Relaxed structures from a DFT study of Ti at the Σ9 (114)[1-10] symmetric tilt grain boundary in fcc Rh

They can include metastable forms and reference structures, such as a clean host or a free molecule. Learned potentials proposed many of the starting structures, and made any amorphous part.

A periodic cell (Rh215Ti), relaxed in r2SCAN with the first 32 atoms held:
216
Lattice="10.7498 0 0 5.3749 11.4019 0 0 0 24.5042" pbc="T T T"
Rh 3.359 2.843 0.064
Rh 6.047 2.843 0.064
Rh 8.734 2.843 0.064
Rh 11.422 2.843 0.064
Rh 6.047 10.683 0.658
Rh 8.734 10.683 0.658
Rh 11.422 10.683 0.658
Rh 14.109 10.683 0.658
Rh 3.359 6.33 1.08
Rh 6.047 6.33 1.08
Rh 8.734 6.33 1.08
Rh 11.422 6.33 1.08
Rh 2.016 1.375 1.727
Rh 4.703 1.375 1.727
Rh 7.39 1.375 1.727
Rh 10.078 1.375 1.727
Rh 3.359 7.076 22.777
Rh 6.047 7.076 22.777
Rh 8.734 7.076 22.777
Rh 11.422 7.076 22.777
Rh 2.016 0.629 23.424
Rh 4.703 0.629 23.424
Rh 7.39 0.629 23.424
Rh 10.078 0.629 23.424
Rh 4.703 4.982 23.847
Rh 7.39 4.982 23.847
Rh 10.078 4.982 23.847
Rh 12.766 4.982 23.847
Rh 4.703 8.544 24.44
Rh 7.39 8.544 24.44
Rh 10.078 8.544 24.44
Rh 12.766 8.544 24.44
Rh 2.014 4.121 2.226
Rh 4.702 4.121 2.225
Rh 7.39 4.12 2.225
Rh 10.077 4.122 2.225
Rh 6.046 8.624 2.24
Rh 8.733 8.624 2.24
Rh 11.42 8.624 2.24
Rh 14.108 8.623 2.24
Rh 6.047 11.06 3.198
Rh 8.733 11.06 3.198
Rh 11.422 11.062 3.2
Rh 14.11 11.061 3.198
Rh 4.703 6.621 3.373
Rh 7.391 6.62 3.373
Rh 10.078 6.62 3.374
Rh 12.765 6.62 3.374
Rh 3.359 2.266 3.844
Rh 6.047 2.266 3.844
Rh 8.734 2.266 3.844
Rh 11.422 2.266 3.845
Rh 4.703 9.164 4.445
Rh 7.39 9.164 4.445
Rh 10.078 9.163 4.444
Rh 12.765 9.163 4.444
Rh 6.046 4.724 4.648
Rh 3.358 4.723 4.651
Rh 8.734 4.723 4.651
Rh 11.421 4.724 4.655
Rh 2.014 0.376 5.327
Rh 4.704 0.377 5.326
Rh 7.39 0.377 5.326
Rh 10.08 0.377 5.327
Rh 6.047 7.222 5.627
Rh 8.735 7.221 5.626
Rh 11.422 7.222 5.628
Rh 14.108 7.221 5.627
Rh 2.015 2.847 6.131
Rh 10.079 2.847 6.131
Rh 4.703 2.85 6.126
Rh 7.39 2.85 6.127
Rh 6.047 9.869 6.635
Rh 8.732 9.875 6.627
Rh 11.421 9.878 6.628
Rh 14.111 9.875 6.627
Rh 4.704 5.317 6.925
Rh 7.389 5.317 6.925
Rh 10.076 5.318 6.931
Rh 12.766 5.318 6.931
Rh 0.672 0.975 7.609
Rh 3.364 0.972 7.581
Rh 6.047 0.977 7.599
Rh 8.73 0.971 7.581
Rh 4.701 7.933 7.81
Rh 7.393 7.933 7.81
Rh 10.08 7.937 7.811
Rh 12.764 7.938 7.811
Rh 3.357 3.426 8.417
Rh 6.047 3.43 8.416
Rh 8.737 3.427 8.417
Rh 11.422 3.43 8.42
Rh 7.391 10.487 8.883
Rh 10.077 10.486 8.881
Rh 12.766 10.486 8.88
Rh 15.452 10.487 8.883
Rh 3.371 6.052 9.046
Rh 8.723 6.052 9.046
Rh 6.047 6.035 9.056
Rh 11.421 6.036 9.056
Rh 4.703 1.579 10.032
Rh 7.392 1.578 10.032
Rh 6.048 8.477 10.013
Rh 8.736 8.481 10.015
Rh 11.423 8.483 10.012
Rh 14.109 8.481 10.015
Rh 2.021 1.574 10.059
Rh 10.074 1.573 10.058
Rh 4.692 4.32 10.529
Rh 7.403 4.32 10.529
Rh 10.092 4.304 10.546
Rh 12.752 4.304 10.546
Rh 6.047 10.763 11.174
Rh 8.735 10.769 11.183
Rh 11.422 10.781 11.177
Rh 14.108 10.769 11.183
Rh 3.36 6.417 11.588
Rh 6.047 6.413 11.592
Rh 8.733 6.416 11.588
Rh 11.421 6.42 11.58
Ti 11.421 2.846 12.161
Rh 3.371 2.861 12.204
Rh 6.046 2.862 12.193
Rh 8.722 2.861 12.204
Rh 4.701 8.552 12.321
Rh 7.392 8.552 12.321
Rh 10.077 8.552 12.318
Rh 12.765 8.553 12.318
Rh 1.996 0.741 12.891
Rh 4.695 0.722 12.912
Rh 7.398 0.721 12.912
Rh 10.097 0.74 12.89
Rh 4.7 5.076 13.333
Rh 7.394 5.076 13.334
Rh 10.086 5.071 13.316
Rh 12.757 5.072 13.318
Rh 6.046 10.035 13.964
Rh 8.749 10.009 13.995
Rh 11.421 10.026 13.98
Rh 14.094 10.009 13.995
Rh 1.997 2.794 14.485
Rh 4.695 2.782 14.498
Rh 7.399 2.783 14.498
Rh 10.097 2.794 14.484
Rh 6.048 7.276 14.466
Rh 8.724 7.313 14.517
Rh 11.422 7.266 14.453
Rh 14.121 7.313 14.517
Rh 2.017 0.349 15.435
Rh 4.701 0.344 15.446
Rh 7.393 0.344 15.446
Rh 10.076 0.349 15.435
Rh 3.354 4.785 15.617
Rh 6.047 4.782 15.62
Rh 8.74 4.785 15.617
Rh 11.422 4.788 15.619
Rh 4.707 9.143 16.097
Rh 7.388 9.143 16.097
Rh 10.08 9.137 16.103
Rh 12.764 9.137 16.102
Rh 3.37 2.227 16.715
Rh 6.047 2.238 16.697
Rh 8.723 2.227 16.715
Rh 11.422 2.243 16.692
Rh 4.704 6.68 16.904
Rh 7.388 6.68 16.904
Rh 10.076 6.678 16.905
Rh 12.766 6.678 16.905
Rh 6.046 11.027 17.569
Rh 8.73 11.026 17.577
Rh 11.421 11.025 17.578
Rh 14.112 11.025 17.577
Rh 2.017 4.179 17.875
Rh 4.704 4.184 17.874
Rh 7.39 4.184 17.874
Rh 10.077 4.179 17.875
Rh 6.047 8.556 18.38
Rh 8.734 8.554 18.382
Rh 11.422 8.553 18.376
Rh 14.109 8.553 18.381
Rh 2.013 1.523 18.88
Rh 4.699 1.525 18.879
Rh 7.394 1.525 18.879
Rh 10.08 1.523 18.88
Rh 3.361 6.08 19.177
Rh 6.047 6.083 19.178
Rh 8.734 6.08 19.177
Rh 11.422 6.08 19.178
Rh 7.39 10.427 19.851
Rh 10.078 10.426 19.854
Rh 12.766 10.426 19.854
Rh 15.455 10.427 19.852
Rh 3.359 3.467 20.06
Rh 6.046 3.466 20.06
Rh 8.734 3.468 20.06
Rh 11.421 3.465 20.059
Rh 4.702 7.97 20.662
Rh 7.389 7.97 20.662
Rh 10.077 7.968 20.66
Rh 12.764 7.968 20.661
Rh 0.671 0.92 21.132
Rh 3.359 0.92 21.133
Rh 6.046 0.922 21.122
Rh 8.733 0.92 21.133
Rh 4.703 5.361 21.308
Rh 7.39 5.361 21.308
Rh 10.078 5.362 21.307
Rh 12.765 5.362 21.307
Rh 2.016 2.924 22.264
Rh 4.703 2.924 22.264
Rh 7.39 2.924 22.264
Rh 10.077 2.924 22.265
Rh 6.046 9.825 22.281
Rh 8.733 9.821 22.281
Rh 11.421 9.826 22.276
Rh 14.108 9.821 22.28

A periodic cell (Rh215Ti), relaxed in r2SCAN with the first 32 atoms held:
216
Lattice="10.7498 0 0 5.3749 11.4019 0 0 0 24.5042" pbc="T T T"
Rh 3.359 2.843 0.064
Rh 6.047 2.843 0.064
Rh 8.734 2.843 0.064
Rh 11.422 2.843 0.064
Rh 6.047 10.683 0.658
Rh 8.734 10.683 0.658
Rh 11.422 10.683 0.658
Rh 14.109 10.683 0.658
Rh 3.359 6.33 1.08
Rh 6.047 6.33 1.08
Rh 8.734 6.33 1.08
Rh 11.422 6.33 1.08
Rh 2.016 1.375 1.727
Rh 4.703 1.375 1.727
Rh 7.39 1.375 1.727
Rh 10.078 1.375 1.727
Rh 3.359 7.076 22.777
Rh 6.047 7.076 22.777
Rh 8.734 7.076 22.777
Rh 11.422 7.076 22.777
Rh 2.016 0.629 23.424
Rh 4.703 0.629 23.424
Rh 7.39 0.629 23.424
Rh 10.078 0.629 23.424
Rh 4.703 4.982 23.847
Rh 7.39 4.982 23.847
Rh 10.078 4.982 23.847
Rh 12.766 4.982 23.847
Rh 4.703 8.544 24.44
Rh 7.39 8.544 24.44
Rh 10.078 8.544 24.44
Rh 12.766 8.544 24.44
Rh 2.013 4.122 2.226
Rh 4.702 4.122 2.224
Rh 7.389 4.121 2.225
Rh 10.077 4.122 2.224
Rh 6.045 8.626 2.239
Rh 8.734 8.626 2.239
Rh 11.421 8.625 2.24
Rh 14.107 8.626 2.239
Rh 6.047 11.062 3.195
Rh 8.736 11.061 3.197
Rh 11.422 11.062 3.199
Rh 14.108 11.061 3.197
Rh 4.701 6.625 3.375
Rh 7.392 6.624 3.375
Rh 10.08 6.62 3.371
Rh 12.763 6.62 3.371
Rh 3.36 2.265 3.842
Rh 6.047 2.268 3.843
Rh 8.733 2.265 3.842
Rh 11.421 2.27 3.84
Rh 4.704 9.169 4.444
Rh 7.389 9.169 4.444
Rh 10.077 9.164 4.447
Rh 12.766 9.164 4.448
Rh 3.359 4.722 4.644
Rh 8.733 4.722 4.644
Rh 6.046 4.726 4.652
Rh 11.421 4.726 4.662
Rh 2.015 0.379 5.322
Rh 4.704 0.378 5.331
Rh 7.39 0.378 5.331
Rh 10.079 0.379 5.323
Rh 6.047 7.225 5.626
Rh 8.724 7.216 5.609
Rh 11.422 7.226 5.633
Rh 14.119 7.216 5.609
Rh 2.018 2.852 6.124
Rh 4.705 2.854 6.124
Rh 7.388 2.854 6.123
Rh 10.075 2.853 6.124
Rh 6.047 9.88 6.632
Rh 8.734 9.883 6.627
Rh 11.421 9.876 6.628
Rh 14.108 9.883 6.627
Rh 4.7 5.327 6.927
Rh 7.393 5.327 6.927
Rh 10.078 5.329 6.927
Rh 12.765 5.329 6.927
Rh 0.672 0.975 7.599
Rh 3.348 0.997 7.581
Rh 6.047 0.973 7.609
Rh 8.746 0.997 7.582
Rh 4.697 7.942 7.809
Rh 7.396 7.941 7.809
Rh 10.084 7.952 7.824
Rh 12.759 7.952 7.824
Rh 3.361 3.443 8.407
Rh 6.047 3.43 8.411
Rh 8.733 3.443 8.407
Rh 11.422 3.416 8.402
Rh 7.397 10.483 8.878
Rh 10.084 10.468 8.887
Rh 12.758 10.467 8.887
Rh 15.446 10.483 8.878
Rh 6.047 6.043 9.054
Rh 11.422 6.045 9.055
Rh 3.353 6.051 9.057
Rh 8.74 6.051 9.057
Rh 2.017 1.578 10.023
Rh 4.704 1.573 10.024
Rh 7.391 1.573 10.023
Rh 10.078 1.578 10.023
Rh 6.047 8.474 10.013
Rh 8.735 8.491 10.022
Ti 11.421 8.471 10.045
Rh 14.11 8.49 10.022
Rh 4.703 4.326 10.526
Rh 7.391 4.326 10.526
Rh 10.079 4.32 10.524
Rh 12.764 4.32 10.524
Rh 6.046 10.771 11.168
Rh 8.738 10.777 11.174
Rh 11.421 10.785 11.151
Rh 14.104 10.777 11.173
Rh 3.352 6.415 11.593
Rh 6.046 6.417 11.596
Rh 8.741 6.415 11.592
Rh 11.421 6.397 11.569
Rh 3.36 2.857 12.191
Rh 6.046 2.854 12.19
Rh 8.732 2.857 12.191
Rh 11.421 2.862 12.193
Rh 10.087 8.548 12.312
Rh 12.755 8.548 12.311
Rh 4.698 8.552 12.321
Rh 7.394 8.552 12.321
Rh 2.011 0.721 12.906
Rh 4.702 0.718 12.921
Rh 7.391 0.718 12.921
Rh 10.081 0.721 12.906
Rh 4.701 5.078 13.335
Rh 7.392 5.078 13.336
Rh 10.073 5.082 13.354
Rh 12.77 5.082 13.354
Rh 6.046 10.027 13.975
Rh 8.731 10.036 13.973
Rh 11.421 10.024 13.968
Rh 14.111 10.036 13.973
Rh 2.016 2.78 14.493
Rh 4.704 2.78 14.494
Rh 7.389 2.78 14.494
Rh 10.077 2.78 14.493
Rh 6.047 7.284 14.473
Rh 8.727 7.272 14.504
Rh 11.422 7.287 14.463
Rh 14.117 7.272 14.504
Rh 2.016 0.341 15.448
Rh 10.078 0.341 15.448
Rh 4.705 0.339 15.453
Rh 7.389 0.339 15.453
Rh 3.361 4.777 15.634
Rh 6.047 4.782 15.629
Rh 8.732 4.777 15.635
Rh 11.422 4.783 15.631
Rh 4.704 9.136 16.095
Rh 7.391 9.136 16.094
Rh 10.079 9.134 16.093
Rh 12.765 9.134 16.093
Rh 3.359 2.236 16.697
Rh 6.047 2.237 16.698
Rh 8.734 2.236 16.697
Rh 11.421 2.234 16.696
Rh 4.702 6.677 16.905
Rh 7.389 6.678 16.905
Rh 10.078 6.678 16.908
Rh 12.764 6.677 16.908
Rh 6.046 11.024 17.579
Rh 8.733 11.022 17.579
Rh 11.421 11.023 17.58
Rh 14.109 11.022 17.579
Rh 2.015 4.176 17.882
Rh 4.703 4.178 17.881
Rh 7.391 4.178 17.881
Rh 10.079 4.176 17.882
Rh 6.047 8.553 18.378
Rh 8.735 8.552 18.378
Rh 11.421 8.551 18.38
Rh 14.108 8.552 18.378
Rh 2.015 1.523 18.88
Rh 4.702 1.522 18.88
Rh 7.39 1.522 18.88
Rh 10.077 1.522 18.88
Rh 3.36 6.08 19.179
Rh 6.047 6.08 19.178
Rh 8.733 6.08 19.179
Rh 11.422 6.079 19.179
Rh 7.39 10.426 19.854
Rh 10.078 10.426 19.854
Rh 12.766 10.426 19.854
Rh 15.454 10.426 19.854
Rh 3.359 3.463 20.062
Rh 6.046 3.464 20.062
Rh 8.733 3.463 20.063
Rh 11.421 3.464 20.062
Rh 4.702 7.968 20.659
Rh 7.389 7.968 20.659
Rh 10.077 7.968 20.661
Rh 12.764 7.968 20.661
Rh 0.671 0.919 21.132
Rh 3.358 0.919 21.132
Rh 6.046 0.92 21.131
Rh 8.734 0.919 21.132
Rh 4.702 5.361 21.308
Rh 7.39 5.36 21.308
Rh 10.077 5.36 21.308
Rh 12.765 5.36 21.308
Rh 2.015 2.923 22.266
Rh 4.702 2.923 22.265
Rh 7.39 2.923 22.265
Rh 10.077 2.923 22.266
Rh 6.045 9.821 22.283
Rh 8.733 9.821 22.281
Rh 11.42 9.823 22.283
Rh 14.108 9.822 22.281

A periodic cell (Rh215Ti), relaxed in r2SCAN with the first 32 atoms held:
216
Lattice="10.7498 0 0 5.3749 11.4019 0 0 0 24.5042" pbc="T T T"
Rh 3.359 2.843 0.064
Rh 6.047 2.843 0.064
Rh 8.734 2.843 0.064
Rh 11.422 2.843 0.064
Rh 6.047 10.683 0.658
Rh 8.734 10.683 0.658
Rh 11.422 10.683 0.658
Rh 14.109 10.683 0.658
Rh 3.359 6.33 1.08
Rh 6.047 6.33 1.08
Rh 8.734 6.33 1.08
Rh 11.422 6.33 1.08
Rh 2.016 1.375 1.727
Rh 4.703 1.375 1.727
Rh 7.39 1.375 1.727
Rh 10.078 1.375 1.727
Rh 3.359 7.076 22.777
Rh 6.047 7.076 22.777
Rh 8.734 7.076 22.777
Rh 11.422 7.076 22.777
Rh 2.016 0.629 23.424
Rh 4.703 0.629 23.424
Rh 7.39 0.629 23.424
Rh 10.078 0.629 23.424
Rh 4.703 4.982 23.847
Rh 7.39 4.982 23.847
Rh 10.078 4.982 23.847
Rh 12.766 4.982 23.847
Rh 4.703 8.544 24.44
Rh 7.39 8.544 24.44
Rh 10.078 8.544 24.44
Rh 12.766 8.544 24.44
Rh 2.014 4.12 2.223
Rh 4.7 4.12 2.229
Rh 7.391 4.12 2.229
Rh 10.078 4.12 2.222
Rh 6.046 8.626 2.238
Rh 8.735 8.624 2.239
Rh 11.421 8.624 2.241
Rh 14.107 8.624 2.239
Rh 6.047 11.061 3.197
Rh 8.736 11.059 3.196
Rh 11.422 11.06 3.198
Rh 14.108 11.059 3.197
Rh 4.705 6.628 3.372
Rh 7.388 6.628 3.372
Rh 10.079 6.618 3.377
Rh 12.764 6.618 3.376
Rh 3.356 2.257 3.847
Rh 6.047 2.266 3.844
Rh 8.737 2.258 3.846
Rh 11.422 2.262 3.853
Rh 4.702 9.162 4.442
Rh 7.391 9.162 4.442
Rh 10.078 9.161 4.447
Rh 12.765 9.161 4.447
Rh 3.373 4.718 4.61
Rh 6.046 4.727 4.648
Rh 8.719 4.718 4.611
Rh 11.421 4.723 4.662
Rh 2.018 0.376 5.326
Rh 4.706 0.38 5.327
Rh 7.388 0.38 5.327
Rh 10.076 0.376 5.326
Rh 6.047 7.225 5.633
Rh 8.738 7.217 5.625
Rh 11.421 7.225 5.634
Rh 14.105 7.217 5.625
Rh 2.016 2.855 6.126
Rh 4.702 2.855 6.124
Rh 7.392 2.854 6.124
Rh 10.078 2.855 6.126
Rh 6.047 9.879 6.626
Rh 8.725 9.893 6.617
Rh 11.421 9.874 6.629
Rh 14.119 9.893 6.617
Rh 4.696 5.323 6.919
Rh 7.397 5.323 6.919
Rh 10.092 5.322 6.943
Rh 12.751 5.321 6.943
Rh 0.673 0.962 7.593
Rh 3.358 0.983 7.6
Rh 6.048 0.974 7.601
Rh 8.738 0.983 7.6
Rh 4.696 7.936 7.806
Rh 7.398 7.936 7.806
Rh 10.084 7.919 7.82
Rh 12.759 7.918 7.819
Rh 3.353 3.442 8.406
Rh 6.047 3.44 8.409
Rh 8.741 3.442 8.405
Rh 11.422 3.455 8.419
Rh 7.395 10.479 8.878
Rh 10.079 10.477 8.877
Rh 12.764 10.477 8.877
Rh 15.448 10.479 8.878
Rh 3.37 6.029 9.051
Rh 6.047 6.044 9.056
Rh 8.724 6.029 9.051
Ti 11.422 6.067 9.079
Rh 2.016 1.585 10.023
Rh 4.702 1.588 10.023
Rh 7.394 1.588 10.023
Rh 10.079 1.585 10.023
Rh 6.048 8.479 10.01
Rh 8.742 8.474 10.012
Rh 11.422 8.479 10.017
Rh 14.103 8.474 10.012
Rh 4.701 4.323 10.532
Rh 7.394 4.323 10.532
Rh 10.077 4.327 10.523
Rh 12.767 4.326 10.523
Rh 6.047 10.78 11.166
Rh 8.739 10.779 11.169
Rh 11.421 10.816 11.176
Rh 14.104 10.778 11.169
Rh 3.352 6.418 11.591
Rh 6.047 6.42 11.596
Rh 8.741 6.418 11.592
Rh 11.422 6.422 11.574
Rh 3.372 2.846 12.204
Rh 8.72 2.847 12.204
Rh 6.046 2.854 12.197
Rh 11.421 2.858 12.191
Rh 4.698 8.557 12.312
Rh 7.394 8.557 12.312
Rh 10.082 8.555 12.323
Rh 12.759 8.555 12.323
Rh 2.013 0.718 12.909
Rh 4.699 0.719 12.924
Rh 7.393 0.719 12.924
Rh 10.079 0.718 12.909
Rh 4.701 5.079 13.334
Rh 7.392 5.078 13.334
Rh 10.082 5.078 13.334
Rh 12.762 5.078 13.334
Rh 6.046 10.024 13.976
Rh 8.731 10.026 13.981
Rh 11.421 10.026 13.979
Rh 14.111 10.027 13.98
Rh 2.013 2.783 14.492
Rh 4.703 2.782 14.499
Rh 7.39 2.782 14.499
Rh 10.08 2.783 14.492
Rh 6.047 7.282 14.477
Rh 8.737 7.283 14.476
Rh 11.422 7.29 14.522
Rh 14.107 7.284 14.476
Rh 2.015 0.341 15.449
Rh 10.079 0.341 15.449
Rh 4.702 0.341 15.455
Rh 7.391 0.341 15.455
Rh 3.359 4.784 15.629
Rh 6.047 4.785 15.626
Rh 8.734 4.784 15.629
Rh 11.422 4.785 15.626
Rh 4.705 9.137 16.098
Rh 7.39 9.137 16.098
Rh 10.078 9.141 16.102
Rh 12.767 9.14 16.102
Rh 3.358 2.237 16.698
Rh 6.047 2.24 16.699
Rh 8.736 2.237 16.698
Rh 11.422 2.237 16.697
Rh 4.703 6.679 16.905
Rh 7.389 6.679 16.904
Rh 10.076 6.679 16.905
Rh 12.766 6.679 16.906
Rh 6.046 11.025 17.581
Rh 8.732 11.025 17.582
Rh 11.421 11.025 17.583
Rh 14.11 11.025 17.582
Rh 2.015 4.179 17.88
Rh 4.703 4.18 17.879
Rh 7.391 4.179 17.879
Rh 10.079 4.179 17.88
Rh 6.047 8.553 18.379
Rh 8.733 8.553 18.38
Rh 11.421 8.553 18.382
Rh 14.109 8.553 18.38
Rh 2.014 1.525 18.88
Rh 4.701 1.524 18.881
Rh 7.391 1.524 18.881
Rh 10.078 1.525 18.88
Rh 3.359 6.081 19.179
Rh 6.047 6.081 19.178
Rh 8.734 6.081 19.179
Rh 11.422 6.081 19.179
Rh 7.391 10.427 19.855
Rh 10.078 10.427 19.856
Rh 12.766 10.427 19.856
Rh 15.454 10.427 19.855
Rh 3.359 3.466 20.061
Rh 6.046 3.465 20.061
Rh 8.734 3.466 20.061
Rh 11.421 3.466 20.062
Rh 4.702 7.968 20.661
Rh 7.389 7.968 20.661
Rh 10.077 7.969 20.661
Rh 12.764 7.969 20.661
Rh 0.671 0.921 21.132
Rh 3.358 0.92 21.132
Rh 6.046 0.921 21.132
Rh 8.734 0.921 21.132
Rh 4.703 5.361 21.308
Rh 7.389 5.361 21.308
Rh 10.077 5.362 21.308
Rh 12.765 5.362 21.308
Rh 2.015 2.924 22.265
Rh 4.702 2.924 22.264
Rh 7.39 2.924 22.264
Rh 10.077 2.924 22.265
Rh 6.046 9.822 22.282
Rh 8.733 9.822 22.281
Rh 11.42 9.824 22.281
Rh 14.108 9.822 22.282

A slab (Rh215Ti, net moment 2.7 μB), relaxed in r2SCAN with the first 32 atoms held:
216
Lattice="10.7498 0 0 5.3749 11.4019 0 0 0 37.09" pbc="T T F"
Rh 3.36 7.096 17.914
Rh 6.048 7.096 17.914
Rh 8.735 7.096 17.914
Rh 11.423 7.096 17.914
Rh 2.017 0.627 18.522
Rh 4.704 0.627 18.522
Rh 7.391 0.627 18.522
Rh 10.079 0.627 18.522
Rh 4.704 5.004 19.015
Rh 7.391 5.004 19.015
Rh 10.079 5.004 19.015
Rh 12.767 5.004 19.015
Rh 4.704 8.548 19.587
Rh 7.391 8.548 19.587
Rh 10.079 8.548 19.587
Rh 12.767 8.548 19.587
Rh 3.36 2.859 19.709
Rh 6.048 2.859 19.709
Rh 8.735 2.859 19.709
Rh 11.423 2.859 19.709
Rh 6.048 10.693 20.263
Rh 8.735 10.693 20.263
Rh 11.423 10.693 20.263
Rh 14.11 10.693 20.263
Rh 3.36 6.315 20.772
Rh 6.048 6.315 20.772
Rh 8.735 6.315 20.772
Rh 11.423 6.315 20.772
Rh 2.017 1.376 21.355
Rh 4.704 1.376 21.355
Rh 7.391 1.376 21.355
Rh 10.079 1.376 21.355
Rh 3.347 5.911 6.498
Rh 6.051 5.925 6.501
Rh 8.733 5.926 6.501
Rh 11.438 5.911 6.498
Rh 3.352 3.245 7.352
Rh 6.055 3.242 7.382
Rh 8.729 3.241 7.382
Rh 11.432 3.246 7.353
Rh 4.692 7.873 7.698
Rh 7.391 7.871 7.702
Rh 10.091 7.873 7.698
Rh 12.766 7.882 7.689
Rh 2.017 0.895 7.953
Rh 4.702 0.885 7.971
Rh 7.391 0.894 7.961
Rh 10.082 0.885 7.971
Ti 12.767 5.312 8.493
Rh 4.693 5.341 8.586
Rh 7.392 5.327 8.582
Rh 10.091 5.34 8.586
Rh 6.045 9.902 8.897
Rh 8.739 9.901 8.898
Rh 11.421 9.922 8.895
Rh 14.113 9.922 8.895
Rh 2.017 2.865 9.551
Rh 4.694 2.869 9.569
Rh 7.392 2.864 9.576
Rh 10.09 2.869 9.569
Rh 6.046 7.316 9.903
Rh 8.739 7.316 9.904
Rh 11.435 7.308 9.887
Rh 14.099 7.308 9.888
Rh 2.017 0.28 10.415
Rh 4.704 0.312 10.418
Rh 7.392 0.308 10.418
Rh 10.08 0.312 10.418
Rh 3.355 4.782 10.799
Rh 6.046 4.777 10.812
Rh 8.738 4.777 10.812
Rh 11.43 4.782 10.799
Rh 4.715 9.223 11.237
Rh 7.393 9.207 11.224
Rh 10.071 9.223 11.237
Rh 12.767 9.209 11.211
Rh 3.354 2.226 11.742
Rh 6.043 2.225 11.749
Rh 8.74 2.225 11.749
Rh 11.43 2.226 11.743
Rh 4.7 6.693 12.115
Rh 7.392 6.692 12.117
Rh 10.084 6.693 12.116
Rh 12.767 6.689 12.113
Rh 6.046 11.08 12.636
Rh 8.738 11.08 12.636
Rh 11.424 11.083 12.636
Rh 14.109 11.083 12.636
Rh 2.017 4.148 13.034
Rh 4.71 4.146 13.049
Rh 7.392 4.147 13.04
Rh 10.074 4.145 13.049
Rh 6.049 8.59 13.51
Rh 8.735 8.59 13.51
Rh 11.423 8.592 13.501
Rh 14.111 8.592 13.501
Rh 2.017 1.557 13.967
Rh 4.702 1.557 13.975
Rh 7.392 1.56 13.972
Rh 10.081 1.557 13.975
Rh 3.36 6.079 14.348
Rh 6.049 6.083 14.35
Rh 8.734 6.083 14.35
Rh 11.423 6.079 14.348
Rh 7.393 10.461 14.947
Rh 10.081 10.459 14.948
Rh 12.767 10.46 14.944
Rh 15.454 10.459 14.948
Rh 3.36 3.475 15.219
Rh 6.045 3.478 15.214
Rh 8.739 3.478 15.214
Rh 11.424 3.475 15.219
Rh 4.704 7.988 15.784
Rh 7.392 7.99 15.786
Rh 10.079 7.987 15.784
Rh 12.766 7.989 15.782
Rh 0.674 0.945 16.233
Rh 3.36 0.944 16.233
Rh 6.048 0.944 16.233
Rh 8.735 0.944 16.233
Rh 4.703 5.369 16.478
Rh 7.391 5.37 16.478
Rh 10.079 5.37 16.478
Rh 12.766 5.369 16.478
Rh 2.017 2.935 17.415
Rh 4.706 2.935 17.415
Rh 7.392 2.935 17.409
Rh 10.077 2.935 17.415
Rh 6.047 9.838 17.385
Rh 8.735 9.839 17.384
Rh 11.423 9.837 17.382
Rh 14.109 9.837 17.382
Rh 2.016 4.139 21.918
Rh 4.703 4.139 21.918
Rh 7.391 4.139 21.917
Rh 10.078 4.139 21.918
Rh 6.048 8.629 21.876
Rh 8.735 8.629 21.876
Rh 11.423 8.629 21.876
Rh 14.11 8.629 21.876
Rh 6.047 11.062 22.809
Rh 8.735 11.062 22.809
Rh 11.422 11.062 22.809
Rh 14.11 11.062 22.809
Rh 4.704 6.648 23.067
Rh 7.391 6.648 23.067
Rh 10.079 6.648 23.067
Rh 12.766 6.648 23.067
Rh 3.36 2.279 23.474
Rh 6.048 2.279 23.474
Rh 8.735 2.279 23.474
Rh 11.422 2.279 23.473
Rh 4.704 9.17 24.077
Rh 7.391 9.17 24.077
Rh 10.079 9.17 24.077
Rh 12.766 9.17 24.077
Rh 3.361 4.753 24.35
Rh 11.423 4.753 24.35
Rh 6.048 4.753 24.35
Rh 8.735 4.753 24.35
Rh 2.016 0.363 24.935
Rh 4.704 0.363 24.935
Rh 7.391 0.363 24.935
Rh 10.079 0.363 24.935
Rh 6.048 7.27 25.34
Rh 8.735 7.27 25.34
Rh 11.422 7.27 25.341
Rh 14.11 7.27 25.34
Rh 2.016 2.875 25.753
Rh 4.704 2.875 25.753
Rh 7.391 2.875 25.753
Rh 10.079 2.875 25.753
Rh 6.047 9.843 26.273
Rh 8.735 9.843 26.273
Rh 11.422 9.843 26.273
Rh 14.11 9.843 26.273
Rh 4.704 5.375 26.63
Rh 7.391 5.375 26.63
Rh 10.078 5.375 26.63
Rh 12.766 5.375 26.63
Rh 0.673 0.959 27.148
Rh 3.36 0.959 27.148
Rh 6.048 0.959 27.148
Rh 8.735 0.959 27.148
Rh 4.703 7.888 27.569
Rh 7.39 7.888 27.569
Rh 10.078 7.888 27.569
Rh 12.765 7.888 27.569
Rh 3.36 3.464 27.984
Rh 6.047 3.464 27.984
Rh 8.735 3.464 27.984
Rh 11.422 3.464 27.984
Rh 7.392 10.46 28.474
Rh 10.079 10.46 28.474
Rh 12.767 10.46 28.474
Rh 15.454 10.46 28.474
Rh 3.36 6.038 28.925
Rh 6.048 6.038 28.925
Rh 8.735 6.038 28.925
Rh 11.422 6.038 28.925
Rh 2.017 1.624 29.427
Rh 4.705 1.624 29.427
Rh 7.392 1.624 29.427
Rh 10.079 1.624 29.427
Rh 6.048 8.569 29.725
Rh 8.736 8.569 29.725
Rh 11.423 8.569 29.725
Rh 14.11 8.569 29.725
Rh 2.017 4.142 30.102
Rh 4.704 4.142 30.102
Rh 7.391 4.142 30.102
Rh 10.079 4.142 30.102
Rh 6.048 11.108 30.589
Rh 8.735 11.108 30.589
Rh 11.423 11.108 30.589
Rh 14.11 11.108 30.589
